First-principles data

With PBEsol+D3(BJ), we obtain for ordered MgSe₀.₈Te₀.₂ (space group I-4m2) a hole mass (harmonic mean over directions) of 0.688 m_e.
With DFT (PBE), we obtain for GeSi₅ (space group Pm) (+3.6% shear strain between [010] and [001]) a hole mass (harmonic mean over directions) of 0.198 m_e.
Calculations on Sc₂GeSiO₇ (space group Cm) with revPBE (remark: doubtful) yield a hole mass (harmonic mean over directions) of 2.977 m_e.
Calculations on WSeTe (space group P-6m2) (+1.5% biaxial strain in the (0001) plane) with DFT-LDA yield a hole mass (harmonic mean over directions) of 0.891 m_e, an energy relative to the unstrained cell of 6.072 meV/atom and a mean in-plane stress, positive in tension of 2.942 GPa.